First-principles data

crystal & system & functional & remark & force on the HCl group directed back towards the surface at 34.3 fs [eV/Å] & force on the HCl group directed back towards the surface at 70.3 fs [eV/Å] & force on the HCl group directed back towards the surface at 107.8 fs [eV/Å] & force on the HCl group directed back towards the surface at 149.8 fs [eV/Å] & force on the HCl group directed back towards the surface at 194.8 fs [eV/Å] & force on the HCl group directed back towards the surface at 241.3 fs [eV/Å] \\
\hline
initially bare monoclinic HfO2(-111), then modified (added HCl: 10.7 per nm²) & recoil ejection of HCl from the surface, kick along the outward normal to the group HCl as a whole, which has no covalent bonds to the surface and whose Cl lies 2.95 Å below the highest atom, 1.31 nm² cell at 0 K, one trajectory after a recoil of 0.4301 eV & r2SCAN molecular dynamics & may be off, as the trajectory didn't conserve energy well & 0.12 & 0.09 & 0.09 & 0.07 & 0.06 & 0.06 \\